Calculated properties

Al1 Cu2 In1 S3 Se1 [P1] was studied in r2SCAN, where its powder d equals 19.7 pm/V, its largest d with pump and harmonic polarised alike equals 43.5 pm/V and its Miller ratio equals 0.080 pm/V.